Formula	Symmetry	Case	Functional	Remark	top zone-centre optical mode [cm^-1]
MoMgSrRaO6	No. 216	lattice fixed to that of BaSrMgMoO6	PBEsol	without LO-TO splitting	802
LiAg3S2	No. 166	-	PBEsol	without LO-TO splitting	510
LiAgNaSb	No. 186	biaxially strained by -1% in the (0001) plane	PET-OMat-S (machine-learned potential)	without LO-TO splitting	330
Ba5P4	No. 64	-	r2SCAN	without LO-TO splitting	366